DFT results

DFT-PBEsol run on Cr2MoVO6 (R3), Sb substituting for Cr (site 2 of 2), 1 in 8 (remark: doubtful) finished: ΔE_sub = 4.33 eV
DFT-PBEsol run on Heusler NbCo2Al (Fm-3m), Ir replacing Co (IrCo), site fraction 1/16 finished: ΔE_sub = -0.24 eV
PET-MAD-S 1.6 (machine-learned potential) run on Ta3S5 (P1), Cl substituting for S (site 7 of 10), 1 in 20 finished: ΔE_sub = 0.01 eV
WC run on cubic PdCuAl2 (Fm-3m), Ni replacing Pd (NiPd), site fraction 1/8 (remark: doubtful: it includes the strain energy of another functional's geometry) finished: ΔE_sub = 0.46 eV
DFT-PBEsol run on rhombohedral CuAl3 (R-3m), Hg replacing Al (HgAl) (site 1 of 4), site fraction 1/24 finished: ΔE_sub = 0.45 eV
mBEEF run on tetragonal TiMnO4 (I-4m2), Fe replacing Mn (FeMn), site fraction 1/5 (remark: doubtful: it includes the strain energy of another functional's geometry) finished: ΔE_sub = 2.33 eV
r2SCAN+rVV10 run on Sc7Si2Te2 (Imm2), Br substituting for Te (7-fold site), 1 in 6 finished: ΔE_sub = 0.28 eV
DFT-r2SCAN run on monoclinic Ni6SnSe2 (Cm), Ga replacing Sn (GaSn), site fraction 1/4 finished: ΔE_sub = -0.61 eV
PET-OMat-S (machine-learned potential) run on Mg2AuAg (Fm-3m), Pd substituting for Au, 1 in 16 finished: ΔE_sub = -0.20 eV
DFT-HSE06 run on Cu2HgSnTe4 (I-42m), Mo substituting for Sn, 1 in 4 (remark: doubtful: it includes the strain energy of another functional's geometry) finished: ΔE_sub = 2.27 eV
optB88-vdW run on La3Ir7Pd2 (C2/m), Pt substituting for Ir (6-fold site), 1 in 21 (remark: doubtful: it includes the strain energy of another functional's geometry) finished: ΔE_sub = -0.64 eV
DFT-r2SCAN run on In3GaAs3Sb (Pm), Cd substituting for In (next to 2 As and 2 Sb), 1 in 12 finished: ΔE_sub = 0.70 eV
MACE-MPA-0 (machine-learned potential) run on Al6Ge5 (R-3c), bismuth incorporated on the aluminum sublattice, 1 in 24 finished: ΔE_sub = 0.76 eV
DFT-r2SCAN run on Pb2Sn2SeTe3 (P1), Sb substituting for Se, 1 in 4 (remark: doubtful: it includes the strain energy of another functional's geometry) finished: ΔE_sub = 1.31 eV
r2SCAN+D3(BJ)-ATM+SOC run on hexagonal Sr2CuZn2Sb3 (P63/mmc), Mg replacing Cu (MgCu), site fraction 1/6 finished: ΔE_sub = 0.48 eV
DFT-r2SCAN run on tetragonal ZrPd5As (P4/mmm), Ti replacing Zr (TiZr), site fraction 1/4 finished: ΔE_sub = 0.82 eV